Calculated properties

Formula & Space group & Method & ΔE$_{f}$ [eV per atom] \\
\hline
Mg$_{5}$Zn$_{7}$Ge$_{6}$O$_{24}$ & No. 1 & r2SCAN & -2.06 \\